Calculated properties

Compound	Symmetry	Theory	Result	observed
F-43m GaAs(110)/Pm-3m SrTiO3(110) stack	-	r²SCAN+rVV10 with HSE06 band edges	valence band step from SrTiO3 to GaAs 3.16 eV; conduction band step from SrTiO3 to GaAs 1.13 eV	the interface of GaAs with SrTiO3: valence band offset 2.5 eV (GaAs's edge is the higher, film, oxide grown by MBE, XPS), conduction band offset 0.6 eV (in size, MBE film, XPS)
Ni5ZnGa2	Cmmm	DFT-r2SCAN	volume 11.4 Å³/atom	-
Nb3N2	R-3c	r²SCAN+rVV10	modulus of elasticity in shear 133 GPa; Young's modulus E 345 GPa	-
Be3Ga8GeSi2B2As16	P1	DFT-r2SCAN	magnetization M 0.00 μB per atom	-